DFT results

We ran r2SCAN+rVV10 on Sr4SnTeSe [I212121] and found that its bulk modulus K is 26 GPa.

We ran r2SCAN meta-GGA on the (0001) face of layered lithium chromite and found that its specific surface energy is 1.17 J m⁻².

When RbBa4Nb13O22 [No. 107] is calculated with r2SCAN meta-GGA, the E_f is -2.69 eV atom⁻¹.

We ran r2SCAN meta-GGA on Mo3C2 [No. 167] and found that its volume per atom is 11.7 Å³ per atom.

We ran r2SCAN meta-GGA on Gd3LuTi4O14 [No. 5] (remark: the magnetic order is undecided) and found that its magnetization M is 0.32 μB/atom.

When the (10-13) surface of PtTiS4 [P3m1] is calculated with r2SCAN+rVV10, the specific surface energy is 0.81 J m⁻².

We ran r2SCAN meta-GGA on ReRh [No. 51] and found that its root-mean-square Fermi speed ⟨v_F²⟩^(1/2) is 5.52 10⁵ m/s, its ħω_p,a is 5.54 eV, its Drude plasma frequency for E ∥ b is 7.06 eV and its ħω_p,c is 4.28 eV.

We ran r2SCAN+rVV10 on MgInAsTe [R3m] and found that its bulk modulus K is 48 GPa.

We ran r2SCAN meta-GGA on the neutral Cu vacancy in Th2CuAu3 [No. 191] (Cu-rich regime) and found that its formation energy is 0.89 eV.

When the (001) surface of Ti2Ru3Ga2 [I4/mmm] (slab: large) is calculated with RPBE, the RPBE adsorption energy of H is -0.11 eV, the RPBE Ead(CO) is -0.17 eV and the DFT-RPBE adsorption energy of atomic hydrogen minus that of CO is 0.06 eV.

When Ti9O2N8 [No. 12] is calculated with r2SCAN meta-GGA, the theoretical density is 5.12 g/cc, the energy above the convex hull of competing phases is 21 meV/atom, the E_coh is 6.67 eV atom⁻¹ and the total density of states (TDOS) at EF is 0.37 per eV per atom.

When Ag2As2O7 [No. 227] is calculated with r2SCAN meta-GGA (remark: the magnetic order is undecided), the largest atom-resolved magnetic moment is 0.34 μB, the spontaneous magnetization is 0.00 T and the unsigned degree of spin polarisation at EF is 0.00 %.

When TlAg47S24 [No. 10] is calculated with r2SCANh, the E_f is -0.16 eV atom⁻¹.

We ran r2SCAN meta-GGA on Cu3MoAsSe3 [No. 217] and found that its calculated Eg is 0.92 eV.

We ran r2SCAN meta-GGA on ReBeCN [No. 186] and found that its r2SCAN-calculated ε_inf is 12.53.

When Lu2Hf2ZrC2N3 [No. 139] is calculated with r2SCAN meta-GGA, the E_f is -1.64 eV atom⁻¹.

When monoclinic GaAlO3 is calculated with a search for surface states (r2SCAN), the calculated energy range of the band gap covered by surface states is 0.08 eV, the calculated intrusion of filled surface bands into the bulk gap is 0.00 eV and the calculated extent of unoccupied surface states into the band gap is 0.08 eV.

When a H interstitial in In2Al2SbAs3 [No. 5] is calculated with r2SCAN+rVV10, against HSE06's band edges, the donor ionisation energy (EC − ED) is 0.59 eV, the acceptor ionisation energy (EA − EV) is 0.67 eV, the ionisation energy of the defect's deepest level with respect to the closer band edge is 0.59 eV and the formation energy of interstitial H⁺ with the Fermi level at the valence band maximum is 1.13 eV.

We ran HSE06 with spin-orbit coupling where it matters, at 300 K on BaC2 (barium dicarbide) [No. 152] and found that its electron density-of-states effective mass (HSE06) is 1.41 mₑ.

When the (001) face of Ru4Zn2Si3 [No. 139] (slab: large) is calculated with RPBE, the RPBE Ead(CO) is -0.19 eV.

When YCF [No. 12] is calculated with r2SCAN meta-GGA, the E_f is -2.21 eV atom⁻¹.

We ran r2SCAN meta-GGA on LaZr4Ru3Sn [No. 129] (remark: the magnetic order is undecided) and found that its largest atom-resolved magnetic moment is 0.26 μB, its spontaneous magnetization is 0.00 T, its unsigned degree of spin polarisation at EF is 0.00 % and its ferromagnetic stabilization energy relative to the lowest competing magnetic order is -2 meV per magnetic atom.

When PbBi2O4 [No. 81] is calculated with optB86b-vdW, the calculated minimum direct band gap is 1.40 eV.

When SrMgNi4 [No. 216] is calculated with r2SCAN meta-GGA, the theoretical density is 6.46 g/cc, the E_coh is 3.67 eV atom⁻¹ and the total density of states (TDOS) at EF is 0.695 per eV per atom.

We ran r2SCAN meta-GGA on the (111) surface of ScVO3 [Ibca] and found that its specific surface energy is 1.11 J m⁻².

When Cu5TeS2 [No. 36] is calculated with r2SCAN meta-GGA, the theoretical density is 5.93 g/cc, the energy above the convex hull of competing phases is 28 meV/atom, the E_coh is 3.62 eV atom⁻¹ and the total density of states (TDOS) at EF is 0.42 per eV per atom.

We ran r2SCAN meta-GGA on RbGd2H2S2 [No. 166] and found that its volume per atom is 21.1 Å³ per atom.

When KTi4Mo2N7 [P-3m1] is calculated with r2SCAN meta-GGA, the magnetization M is 0.00 μB/atom.

When Sr7Al2Se9 [No. 149] is calculated with r2SCAN+rVV10, the magnetization M is 0.00 μB/atom.

When BiPd2Te2 [No. 194] is calculated with r2SCAN meta-GGA, the volume per atom is 24.6 Å³ per atom.

When InGaN2 [No. 160] is calculated with HSE06 hybrid DFT, the magnetization M is 0.00 μB/atom.

We ran the study of doping limits (r2SCAN+rVV10, against HSE06's band edges) on LiBaP [No. 194] and found that its p-type doping limit above the VBM is -0.27 eV and its n-type pinning energy below the CBM is -0.26 eV.